{"formula": "Ti2Sn3", "sg": "Cmce, orthorhombic", "xc": "r2SCAN+rVV10", "formation enthalpy [eV per atom]": -0.35}
{"formula": "Ta2Ni9Cu", "sg": "P4/mmm, tetragonal", "xc": "r2SCAN meta-GGA", "formation enthalpy [eV per atom]": -0.21}
{"formula": "Mg3In2S6", "sg": "R3", "xc": "HSE06 hybrid DFT", "formation enthalpy [eV per atom]": -1.15}
{"formula": "SnV6O12", "sg": "P-1, triclinic", "xc": "r2SCAN+U", "formation enthalpy [eV per atom]": -2.38}